Simulation summary

amorphous HfO2 on amorphous InGa3Zn2O8, Hf atom (bonded to 7 O at 2.03 to 2.28 Å; 0.2 Å into the amorphous HfO2 from the interface) in a stack | HSE06 (remark: one small model of the interface) | intrinsic-atomic-orbital (IAO) charge of Hf (ground state) 1.48 e
o-phase HfO2(100) on an amorphous Al2O3 layer, Hf atom (bonded to 7 O at 1.95 to 2.81 Å; 1.2 Å into the orthorhombic HfO2 from the interface) in a stack | HSE06 (remark: one small model of the interface) | intrinsic-atomic-orbital (IAO) charge of Hf (ground state) 1.61 e
monoclinic HfO2(001) slab supported on non-crystalline SiO2, Hf atom (bonded to 7 O at 1.93 to 2.63 Å and 1 H at 1.96 Å; bonded to the added H; 1.3 Å into the monoclinic HfO2 from the interface) at interstitial H (charge -1; 1.2 Å into the monoclinic HfO2 from the interface) in a stack | HSE06 (remark: one small model of the interface) | intrinsic-atomic-orbital (IAO) charge of Hf (ground state) 1.46 e
orthorhombic Hf0.5Zr0.5O2(100) on amorphous SiO2, Hf atom (bonded to 7 O at 1.91 to 2.48 Å; 2.2 Å from the defect's centre; 1.1 Å into the orthorhombic Hf0.5Zr0.5O2 from the interface) at an O vacancy (charge +2; 1.8 Å into the orthorhombic Hf0.5Zr0.5O2 from the interface) in a stack | HSE06 (remark: one small model of the interface; the alloy is an ordered stand-in) | intrinsic-atomic-orbital (IAO) charge of Hf (ground state) 1.58 e
HfO2/Si(001) interface, Hf atom (bonded to 7 O at 1.96 to 2.67 Å; 6.9 Å into the amorphous HfO2 from the interface) in a stack | HSE06 (remark: one small model of the interface) | intrinsic-atomic-orbital (IAO) charge of Hf (ground state) 1.51 e
La2O3 on HfO2 (both amorphous), Hf atom (bonded to 5 O at 1.93 to 2.08 Å; 3.4 Å into the amorphous HfO2 from the interface) in a stack | HSE06 (remark: one small model of the interface) | intrinsic-atomic-orbital (IAO) charge of Hf (ground state) 1.46 e
Si(001) channel with Al-doped HfO2/SiO2 as gate dielectric, Hf atom (bonded to 7 O at 2.02 to 2.44 Å; 1.8 Å into the amorphous HfO2 from the SiO2/HfO2 interface nearest the channel's lower face) in a stack | HSE06 (remark: one small model of the interface) | intrinsic-atomic-orbital (IAO) charge of Hf (ground state) 1.62 e
amorphous HfO2 on amorphous In2O3, Hf atom (bonded to 6 O at 2.02 to 2.43 Å and 1 F at 2.09 Å; bonded to the added F; 0.7 Å into the amorphous HfO2 from the interface) at an O vacancy with added 2 F (charge 0; 0.8 Å into the amorphous In2O3 from the interface) in a stack | HSE06 (remark: one small model of the interface) | intrinsic-atomic-orbital (IAO) charge of Hf (ground state) 1.65 e
a-HfO2 on monolayer MoS2, Hf atom (bonded to 6 O at 1.93 to 2.26 Å; 6.6 Å into the amorphous HfO2 from the interface) in a stack | HSE06 on HSE06+D3(BJ) geometries (remark: one small model of the interface) | intrinsic-atomic-orbital (IAO) charge of Hf (ground state) 1.54 e
HfO2-covered, gallium-terminated GaAs(001), Hf atom (bonded to 6 O at 2.02 to 2.19 Å; 6.1 Å into the amorphous HfO2 from the interface) in a stack | HSE06 (remark: one small model of the interface) | intrinsic-atomic-orbital (IAO) charge of Hf (ground state) 1.52 e
HfO2-covered, indium-terminated InAs(001), Hf atom (bonded to 7 O at 1.92 to 2.53 Å; 3.5 Å into the amorphous HfO2 from the interface) in a stack | HSE06 (remark: one small model of the interface) | intrinsic-atomic-orbital (IAO) charge of Hf (ground state) 1.58 e
amorphous HfO2 on amorphous In3GaZn2O8, Hf atom (bonded to 7 O at 2.03 to 2.22 Å; 2.1 Å from the defect's centre; 6.1 Å into the amorphous HfO2 from the interface) at an O vacancy (charge +2; 4.4 Å into the amorphous HfO2 from the interface) in a stack | HSE06 (remark: one small model of the interface; includes a wider rearrangement of the stack; atoms move off their sites; the defect has rebonded away from its first site) | intrinsic-atomic-orbital (IAO) charge of Hf (ground state) 1.54 e
amorphous HfO2 on amorphous InGaZn4O7, Hf atom (bonded to 8 O at 2.05 to 2.49 Å; 5.9 Å into the amorphous HfO2 from the interface) in a stack | HSE06 (remark: one small model of the interface) | intrinsic-atomic-orbital (IAO) charge of Hf (ground state) 1.53 e
HfO2 on InGaZnO4 (both amorphous), Hf atom (bonded to 7 O at 2.00 to 2.61 Å; 5.4 Å into the amorphous HfO2 from the interface) in a stack | HSE06 (remark: one small model of the interface) | intrinsic-atomic-orbital (IAO) charge of Hf (ground state) 1.57 e